DFT results

The band of the antisymmetric Mo-Cl stretch of Cl bonded to Mo (the lower in wavenumber of 2 such; one mode per cell) at the reacting site before the step O-MoCl4* + AlMe3 → O-MoMeCl3* + AlMe2Cl (earlier: MoCl5 binds at O-H and loses Cl as HCl) on low-cristobalite SiO2(101) (single-silanol coverage: 4.9 nm⁻²) (cell area 1.6 nm²) was studied in PBEsol (remark: such values missed their lab check in r2SCAN+rVV10; less sure, as it couples to atoms that were held), where its harmonic frequency equals 384 cm⁻¹.